DFT results

4H-SiC, silicon on the carbon site next to oxygen at the carbon position (SiC–OC), 4H polytype, charge +1, spin 1/2, on the hexagonal site of C and the quasi-cubic site of C, about Cs symmetry, nucleus: C with 4 Si at 1.88 to 1.89 Å, 4.64 Å from the atom with the most spin | r²SCAN on HSE06 geometries (remark: this charge is never the stable one; in a test radical the isotropic part was over 25% off the all-electron value) | isotropic HFCC for ¹³C: 17.1 MHz | b(¹³C) (where A∥ = a + 2b): 1.45 MHz